Simulation summary

TiV2Cu (P4mm) by DFT-r2SCAN -> average net Bader charge per Ti atom 0.98 e, average net Bader charge per V atom 0.05 e, average net Bader charge per Cu atom -1.09 e